(2×1) Si(100) with one hydrogen atom chemisorbed on each atom of the surface dimers, etch step (*Si)2(*SiH)SiI + HI(g) → (*Si)(*SiH)SiI2 + *SiH (HI breaking the Si-Si back bond), computational cell spanning 1.18 nm² in the surface plane by transition-state theory on HSE06-D3(BJ)//r²SCAN+rVV10 (remark: r2SCAN+rVV10 missed its lab check on barriers; a lower path may exist) → base-10 logarithm of the reaction rate in s⁻¹ per unoccupied site, starting from the gaseous reactant at 1 Torr and 25 °C -19.1, base-10 logarithm of the reaction rate in s⁻¹ per unoccupied site, starting from the gaseous reactant at 1 Torr and 250 °C -9.7, base-10 logarithm of the reaction rate in s⁻¹ per unoccupied site, starting from the gaseous reactant at 1 Torr and 600 °C -4.6, log₁₀[k(25 °C)/s⁻¹] for reaction from the adsorbed complex -13.7, log₁₀[k(250 °C)/s⁻¹] for reaction from the adsorbed complex -2.6, log₁₀[k(600 °C)/s⁻¹] for reaction from the adsorbed complex 3.3